SCAN run on Al4AsSb3 in I-42m, +2.4% biaxial strain in the (001) plane finished: electron effective mass m* = 0.22 mₑ
PBE+D3(BJ) run on Mg2Zn2OF6 in Pmmn, #59 finished: electron effective mass m* = 0.44 mₑ
GGA-PBE run on Ti3N2O3 in Cmc21, #36 finished: electron effective mass m* = 1.39 mₑ
r2SCAN+rVV10 run on W3MoSSe7 in P3m1, +2% biaxial strain in the (0001) plane finished: electron effective mass m* = 0.45 mₑ
GGA-PBE run on Pb4Zr2Sb2O13 in Imm2, at 9 GPa finished: electron effective mass m* = 0.35 mₑ
GGA-PBEsol run on ordered Ba0.5Ca0.5SnO3 in P4/mmm, #123, on the lattice of BaPbSn2O6 finished: electron effective mass m* = 0.18 mₑ
GGA-PBE run on Y2SiGeO7 in Cm, #8 finished: electron effective mass m* = 0.49 mₑ
DFT-LDA run on Ca3ZnO4 in Pm-3m, #221 finished: electron effective mass m* = 0.20 mₑ
WC run on cubic perovskite BaTiO3 finished: electron effective mass m* = 0.56 mₑ [experimental value: BaTiO3 (P4mm): electron mass 6.5 m_e (n-type)]
DFT-LDA run on ordered Cd0.5Zn0.5SnO3 in R3, #146, +3.6% shear strain between [0001] and [11-20] finished: electron effective mass m* = 0.14 mₑ
GGA-PBE run on PbGe3SeSTe2 in Pm, #6 finished: electron effective mass m* = 0.20 mₑ
r²SCAN run on Sr2TiSnO6 in I4/m, #87 finished: electron effective mass m* = 0.62 mₑ
DFT-LDA run on CsCdClI2 in Pmmm, #47, +1% biaxial strain in the (010) plane finished: electron effective mass m* = 0.24 mₑ
TPSS run on O3-type NaCoO2 (remark: doubtful) finished: electron effective mass m* = 1.10 mₑ
PBE+D3 run on ordered Sn0.5Si0.5O2 in P-421m, #113 finished: electron effective mass m* = 0.26 mₑ
DFT-LDA run on HfSiC2 in P63mc, #186 finished: electron effective mass m* = 0.30 mₑ